Calculated properties

r2SCAN meta-GGA predicts that MnFePt2 (Cmmm) has a magnitude of the Mn spin magnetic moment with spin-orbit coupling of 3.97 μ_B and a magnitude of the Fe spin magnetic moment with spin-orbit coupling of 3.34 μ_B. r2SCAN meta-GGA predicts that Yb3InC (Pm-3m, No. 221) has a magnitude of the Yb spin magnetic moment with spin-orbit coupling of 0.30 μ_B, a magnitude of the In spin magnetic moment with spin-orbit coupling of 0.16 μ_B, a magnitude of the C spin magnetic moment with spin-orbit coupling of 0.10 μ_B and a total spin moment (SOC included) of 1.43 μB per formula unit. r2SCAN meta-GGA predicts that Rb2KNpO4 (C2/m, No. 12) has a magnitude of the Np spin magnetic moment with spin-orbit coupling of 1.62 μ_B and a total spin moment (SOC included) of 1.90 μB per formula unit. r2SCAN+U+rVV10 gives PbMgCrCl6 (Cc, No. 9) a magnitude of the Cr spin magnetic moment with spin-orbit coupling of 3.45 μ_B and a total spin moment (SOC included) of 4.00 μB per formula unit. r2SCAN meta-GGA gives Mg2Ir2Zn (P4/mbm, No. 127) a magnitude of the Ir spin magnetic moment with spin-orbit coupling of 0.22 μ_B and a total spin moment (SOC included) of 0.48 μB per formula unit. r2SCAN+U gives EuCoTeO6 (P-31c, No. 163) a magnitude of the Eu spin magnetic moment with spin-orbit coupling of 5.97 μ_B. r2SCAN meta-GGA gives PaNpO4 (P4/mmm) a magnitude of the Pa spin magnetic moment with spin-orbit coupling of 0.22 μ_B, a magnitude of the Np spin magnetic moment with spin-orbit coupling of 3.05 μ_B and a total spin moment (SOC included) of 3.78 μB per formula unit. r2SCAN meta-GGA gives Pu2ClF4 (R-3m) a magnitude of the Pu spin magnetic moment with spin-orbit coupling of 4.67 μ_B and a total spin moment (SOC included) of 10.71 μB per formula unit. r2SCAN meta-GGA gives NiPt6Ga2 (C2/m, No. 12) a magnitude of the Ni spin magnetic moment with spin-orbit coupling of 1.01 μ_B. r2SCAN+U+rVV10 gives Ti2I3Br3 (P-62m, No. 189) a magnitude of the Ti spin magnetic moment with spin-orbit coupling of 0.83 μ_B. r2SCAN meta-GGA gives LaNiPt (P-6m2, No. 187) a magnitude of the Ni spin magnetic moment with spin-orbit coupling of 0.54 μ_B and a magnitude of the Pt spin magnetic moment with spin-orbit coupling of 0.15 μ_B. r2SCAN+U gives FeSnF4 (C2/c, No. 15) a magnitude of the Fe spin magnetic moment with spin-orbit coupling of 3.43 μ_B.